Calculated properties

| Compound | System | Theory | Ta–I distance (bond broken in the reaction) [Å] | MBO(Ta–I) for the bond broken during the reaction | H–S distance (bond broken in the reaction) [Å] | MBO(H–S) for the bond broken during the reaction | d(Ta–S) for the bond formed by the reaction [Å] | Bond order (Mayer) of the Ta–S bond formed on going from reactants to products |
|---|---|---|---|---|---|---|---|---|
| entrance-channel complex of the gas-phase TaI5 + CH3SH → Ta(CH3S)I4 + HI protolysis | spin-zero state | ωB97X-D3(BJ) | 2.68 | 1.16 | 1.34 | 0.94 | 2.70 | 0.53 |